Calculated properties

With DFT (PBE), we obtain for TiVO4 (Cm, #8) a mean distance from V to its 5 nearest neighbours of 1.907 Å and a mean distance from Ti to its 5 nearest neighbours of 1.934 Å.